DFT results

Mo in place of one Ru atom in the top plane of the Ru(10-11) surface | BEEF-vdW on rescaled rev-vdW-DF2 geometries (remark: the same calculation in rev-vdW-DF2 missed its lab check on pure metals) | substitution energy E_sub (Mo on the Ru site, elemental solid reference states): -0.09 eV | segregation energy ΔE_seg referenced to a like site 4.4 Å beneath the surface (negative values favour this site): 0.19 eV
W (110), bare, reaction imidazole → N2C3H3* + H* (by N-H scission), cell footprint 1.13 nm² | RPBE//r²SCAN+rVV10 (remark: not checked against measurements) | ΔEr for forming the adsorbed products from the non-interacting reactants, with the surface annealed: -1.40 eV
bare (111)-oriented iridium surface, ordered monolayer of the phosphonic acid C8H19O3P (R-PO(OH)2 → RPO3H* + ½ H2, R = octyl), 3.93 × 10¹⁴ molecules/cm², 1 per cell | rev-vdW-DF2 | tail gauche bond count: 0 per cell | average number of bonds to the surface: 2 per molecule | average adsorbate–substrate bond length d(O–Ir): 2.16 Å
α-quartz SiO2 (space group No. 154), C substitutional on Si next to interstitial Li, charge -1, C1 symmetry, local vibrational mode: the highest of 3, mainly a stretch of O-C | r2SCAN (remark: its lab check passed, but had no case like this) | ¹²C→¹³C isotope shift of the harmonic frequency for the defect's C atom: -15.8 cm-1 | Δω_harm (¹⁶O → ¹⁸O at an O site 1.33 Å from the defect C): -31.6 cm-1
reaction CH* → C* + H* on Si-terminated ZrSi2(021) (axes c < a < b) | rev-vdW-DF2 | TS C···H distance (bond cleavage): 1.68 Å | modulus of the imaginary harmonic frequency of the transition structure on a rigid slab: 1157 cm-1 | net charge on the adsorbate at the saddle point (Bader partitioning): -2.36 e | ZPE difference between transition state and initial state: -0.13 eV
amorphous Ga-Zn-O with Ga:Zn = 5:1, O atom (bonded to 3 Ga; 3.50 Å from the defect) at interstitial H (charge +1; as a hydroxyl; nearest metals Zn at 2.4 Å, Ga at 2.6 Å, Ga at 2.6 Å, Zn at 2.8 Å and Zn at 2.8 Å) | r2SCAN (remark: not checked against measurements; a learned potential made the glass; without the cell's charged background, about 0.2 eV higher per unit of positive charge; with the core hole its sign may differ) | initial-state chemical shift of the O 1s binding energy from its mean in the defect-free film: -0.39 eV | initial-state chemical shift of the O 1s XPS binding energy from the same atom's defect-free value: 0.04 eV
Ga1 In1 O4 Zn1 (space group No. 160), B substitutional on Ga, modeled as ordered, uncharged defects at 1E20/cm³ | PBEsol (partly with r²SCAN force constants) + T-matrix and Boltzmann transport (remark: the same calculation in r2SCAN missed its lab check; the real, disordered material conducts heat much less well) | κL (⊥ c, 300 K): 20.7 W/m·K | κph(300 K) along c: 16.7 W/m·K
p(2×1)-O/Mo(110) (0.5 ML, threefold hollow), O atom (bonded to Mo, and to 2 Mo of the surface) of intact adsorbed MoO2Cl2, adsorbed at a surface density of 0.89 × 10¹⁴ per cm² | RPBE ΔSCF on r²SCAN+rVV10 geometries (remark: its lab check passed, but had no case like this; partly dissociated, with a bond stretched by over 18%) | binding energy of the O 1s photoemission line (zero at the Fermi level, calibrated using one measured line): 530.69 eV
rhombohedral Sb2Te3 (space group R-3m), interstitial As | DD-RSH-CAM (remark: a further charge may be stable; a lower state may be missing; this method missed its lab check) | highest stable charge q: 0.00 e | minimum stable charge q_min: -1 e
hydrogen-terminated silicon (111) with one hydrogen atom on each outermost silicon atom, Mo atom (in Cl2HMoO2; bonded to 2 O, H and 2 Cl, and to Si of the surface) of reacted MoO2Cl2 (split into Cl2MoO (on H and Si) and O (on Si)), adsorbed at a surface density of 0.87 × 10¹⁴ per cm² | r²SCAN+rVV10 (remark: other products may be lower) | height above the topmost non-hydrogen atom of the adsorbate-free surface: 2.2 Å
substitutional defect Te_Se in an unsupported GaSe sheet one monolayer thick | r²SCAN+rVV10 + SOC (remark: such values missed their lab check) | (0/+) defect level above the top of the valence band: -0.32 eV | (0/+) defect level below the bottom of the conduction band: 2.89 eV | (+1/0) transition level referenced to vacuum: -6.38 eV | (-/0) defect level above the top of the valence band: 2.99 eV | (-/0) defect level below the bottom of the conduction band: -0.42 eV | (0/-1) transition level referenced to vacuum: -3.07 eV
amorphous Si3N4, surface groups: 4.3 NH2/nm² + 4.3 NH/nm², reaction RuO4 → RuO4* (in which the surface's Si-N bond parts) at a full inhibitor layer of butanoic acid (bound by nPrCOOH + NH2* → C4H7O2* + NH3; 4.3 per nm²), less one molecule per cell,, cell footprint 1.16 nm² | r²SCAN+rVV10 (remark: not checked against measurements; from a constrained structure, not a true saddle; its edge-sharing tetrahedra may be unusually reactive; one patch of a glass that a learned potential made; other bonds change too; the slab has a lower form) | transition-state level, with the zero of energy at the separated reactants: 3.99 eV | Ea from the adsorbed state: 4.50 eV | change in transition-state energy due to the inhibitor (inhibited − uninhibited, most favorable site on each): 3.59 eV